First-principles data

Within r2SCAN+rVV10, the reaction Ru(dmpd)* + H2 → RuH(dmpd)* + H* (with that H on an atom that held the fragment) on amorphous HfO2 with 6.7 OH/nm² after O-H* + Ru(dmpd)2 → O-Ru(dmpd)* + Hdmpd (1.19 nm² cell) (remark: one patch of a glass that a learned potential made; the precursor's own reaction is doubtful) is found to have a dTS(H–O) of the bond formed in the reaction of 1.14 Å, a dTS(Ru–H) of the bond formed in the reaction of 1.74 Å, a transition-state distance of the cleaved H-H bond of 1.16 Å and a lower bound on the magnitude of the imaginary vibrational frequency at the transition state of 487 1/cm.
Bis(acetylacetonato)dicarbonylruthenium adsorbed on a full inhibitor layer of acetylacetone (enol) (bound by Hacac → C5H7O2* + ½ H2; 2.5 per nm²), less one molecule per cell, on bare Ru(0001) (1.57 nm² cell) was studied in rev-vdW-DF2//r2SCAN+rVV10 (remark: not checked against measurements), where its adsorption energy for molecular (undissociated) adsorption, negative if favorable equals -1.30 eV.